When interstitial Ru in monoclinic HfO2 (space group P21/c) (net spin 1 μB at charge +1 and 0 μB at charge 0) is calculated with DFT-HSE06 (remark: the host also self-traps holes; such values missed their lab check), the emission width at 0 K (hole capture at charge 0) is 0.47 eV.

We ran scalar-relativistic r2SCAN on an isolated pair of neutral C and Ir atoms (lowest electronic state found, classical scattering by the repulsive part of the potential, by centre-of-mass energy) (remark: not checked against measurements) and found that its momentum-transfer cross section (at 100 eV) is 2.53 Å², its momentum-transfer cross section (at 300 eV) is 1.60 Å², its momentum-transfer cross section (at 1000 eV) is 0.812 Å² and its momentum-transfer cross section (at 3000 eV) is 0.381 Å².

When the initial uptake of MoCl5 with no inhibitor on uncovered TiC(100) compared with amorphous SiO$_{2}$ having an OH density of 4.1 nm⁻² (precursor at 10 Pa) is calculated with transition-state theory on r2SCAN+rVV10 (no better than guessing on published processes) (remark: this method missed its lab check on sticking probabilities; first steps on ideal surfaces, not a film's selectivity; one patch of a glass that a learned potential made; the slab has a lower form; this approach missed its lab check on selectivity; uptake on SiO2 may be too low; uptake on TiC(100) may be too high), the log10 of the uptake rate on TiC(100) over that on SiO2 (250 °C) is 1, the log10 of the uptake rate on TiC(100) over that on SiO2 (400 °C) is 1.8 and the log10 of the uptake rate on TiC(100) over that on SiO2 (550 °C) is 2.2.

We ran DD-r2SCAN on Re on Ga's site in InGaZnO4 (space group P2/m) (with its cations ordered, net spin 0 μB at charge +4 and 1 μB at charge +3) (remark: an unsure charge correction; such values missed their lab check) and found that its relaxation energy (charge +4, from the geometry of charge +3) is 1.00 eV, its Huang Rhys factor (charge +4, from the geometry of charge +3) is 44, its effective phonon energy (charge +4, along the +4/+3 configuration coordinate) is 18 meV, its relaxation energy (charge +3, from the geometry of charge +4) is 1.11 eV, its Huang Rhys factor (charge +3, from the geometry of charge +4) is 44 and its effective phonon energy (charge +3, along the +4/+3 configuration coordinate) is 21 meV.

When gaseous SeCl(OiPr) is calculated with PBE0-D3(BJ), the Se-Cl distance (centre to ligand) is 2.171 Å, the Se-O distance (centre to ligand) is 1.760 Å, the intrinsic atomic orbital charge on the central Se is 0.53 e and the Bader charge on the central Se is 0.82 e.

We ran DFT-PBEsol on HfO$_{2}$ in the polar orthorhombic phase (space group Pca2_1, No. 29) with uncompensated V_O on 1.56% of O sites (stress-free, Hf32O63 cell, single domain, axis 1 the long one and 3 along the polarization as counted from fluorite) (remark: not checked against measurements) and found that its elastic constant C11 is 391 GPa, its elastic constant C22 is 392 GPa, its elastic constant C33 is 375 GPa, its elastic constant C23 is 128 GPa, its elastic constant C13 is 119 GPa and its elastic constant C12 is 155 GPa.

We ran r2SCAN+rVV10 on a wurtzite Al$_{0.75}$Sc$_{0.25}$N(0001) film sandwiched between Si-terminated NiSi$_{2}$(111) electrodes under short-circuit conditions (8 cation planes thick, ordered alloy with zigzag chains of the rarer cation, fluorite-type NiSi2 strained to fit the film, abrupt single-domain model) (remark: not checked against measurements) and found that its out-of-plane zero-field polarization of the structure in the film's middle (counted from the layered hexagonal structure) is 116.1 μC/cm², its electric displacement field in the film's middle is 115.9 μC/cm², its out-of-plane strain in the film's middle (relative to the bulk at the same in-plane lattice) is -0.1 % and its mean out-of-plane polar cation-anion offset in the bulk is 0.55 Å.

When diffusion of O in bulk bcc Mo is calculated with RPBE (remark: the same calculation in r2SCAN missed its lab check; the saddle lies below the minimum in this method, so it's no true barrier), the migration barrier of the interstitial O is -0.10 eV.

When H interstitial defect in the vicinity of the nitrided SiO$_{2}$/4H-SiC{0001} polar-face interface (1.2 Å into the amorphous SiO2 from interface 2, the C face, (000-1), of 4H-SiC against nitrided SiO2, bonded to 1 N at charge +1, bonded to 1 O at charge -1) is calculated with TASK (remark: one site in one model; shallow levels aren't counted; the H stays a proton, with its electrons on the stack's own atoms; its depth differs with its charge), the stable charge with the Fermi level at the VBM of 4H-SiC is 1 e and the stable charge with the Fermi level at the CBM of 4H-SiC is -1 e.

When the gas-phase dissociation Ni(CO)2(NCMe) → Ni(CO)(NCMe) + CO (NCMe: acetonitrile) is calculated with PBE0-D3(BJ)//ωB97X-D3(BJ) (remark: not checked against measurements), the bond dissociation energy at 0 K is 1.26 eV.

When a C atom (bonded to 3 H and C; one of 3 alike) of intact adsorbed AlEt3 on silylated SiO$_{2}$ (α-cristobalite, (101) face) with 2.4 –OSi(CH₃)₃ and 2.4 residual OH per nm² (coverage 0.61 per nm²) is calculated with HSE06 ΔSCF on r2SCAN+rVV10 geometries (remark: not checked against measurements; one of several forms of this termination), the core-level C 1s binding-energy shift (relative to C bonded to 3 H and C in gaseous AlEt3) is -1.43 eV.

When a lone Ru atom adsorbed on Cu(110) with both in-plane lattice constants expanded by 1.5% is calculated with RPBE (remark: not checked against measurements; the adatom is metastable, as it's lower once it enters or rearranges the surface), the hopping diffusion barrier in the easiest direction is 0.391 eV, the hopping diffusion barrier in the second easiest direction is 1.690 eV and the barrier for exchange with a surface atom is 0.330 eV.

We ran PBEsol ΔSCF on r2SCAN+rVV10 geometries on a surface Co atom (bonded to 9 Co, and to O and C of the adsorbate; 0.1 Å above the adsorbate-free surface's top heavy atom; one of 2 alike) beside the adsorbed product of the step Ru(dmbd)(CO)3 → Ru(dmbd)(CO)2* + CO* (dmbd = 2,3-dimethylbutadiene) on adsorbate-free Co(0001) (coverage 1.19 per nm²) (remark: its lab check passed, but had no case like this; its calibration, in a metal, may not carry over; the product may have lower forms; about the mean of a spin-split line) and found that its core-level Co 2p3/2 binding energy (from the Fermi level, calibrated to one measured line) is 778.26 eV.

We ran r2SCAN+rVV10 on the reaction [C5HF6O2]* + MoO2Cl2 → Cl* + [C5HF6O2]MoO2Cl at a full inhibitor layer of hexafluoroacetylacetone (enol) (bound by Hhfac + NH2* → C5HO2F6* + NH3; 1.7 per nm²), less one molecule per cell, on a-Si$_{3}$N$_{4}$ slab terminated by NH$_{2}$ (4.3 nm⁻²) and NH (4.3 nm⁻²) (1.16 nm² cell) (remark: one patch of a glass that a learned potential made; the slab has a lower form) and found that its reacting Mo-O distance at the transition state is 2.49 Å, its reacting Cl-Si distance at the transition state is 3.21 Å, its reacting Mo-Cl distance at the transition state is 2.40 Å and its reacting O-Si distance at the transition state is 3.05 Å.

We ran DFT-HSE06 on NaTl (space group P63/mmc) (r2SCAN structure) and found that its ballistic conductance per area (across the (0001) plane) is 0.0535 ×10¹⁵ S/m², its ballistic conductance per area (across the (10-10) plane) is 0.166 ×10¹⁵ S/m², its ballistic conductance per area (across the (11-20) plane) is 0.172 ×10¹⁵ S/m² and its ballistic conductance per area (across the (10-11) plane) is 0.154 ×10¹⁵ S/m².

When gaseous Si(CF3)4 (name: tetrakis(trifluoromethyl)silane) is calculated with ωB97M-V without VV10//ωB97X-D3(BJ) (remark: not checked against measurements), the mean static electronic polarizability is 12.7 Å³.